Calculated properties

[r²SCAN] V2NbSb (space group Ama2, No. 40): Vzz at the Nb nucleus = 2.51 ×10²¹ V/m², Nb quadrupolar asymmetry parameter ηQ = 0.55, magnitude of e²qQ/h at the Nb site = 19.4 MHz, maximum niobium nuclear quadrupole resonance (NQR) frequency = 3.15 MHz, Vzz at the Sb nucleus = 3.06 ×10²¹ V/m², Sb quadrupolar asymmetry parameter ηQ = 0.16
[r²SCAN+rVV10] NaRb2OBr (space group P4/mmm, No. 123): formation enthalpy = -1.50 eV per atom